DFT results

- m-hafnium oxide, O vacancy next to a substitutional Zr impurity at the Hf site, O site with 3 Hf ligands, mean bond length 2.08 Å, net spin moment 0 μB when the charge is +2 and 1 μB when it is +1: DD-r2SCAN (remark: the host also self-traps holes; such values missed their lab check) vertical emission energy if radiative (hole capture at charge +1) 2.74 eV, vertical photoionization energy (hole release from charge +2) 5.23 eV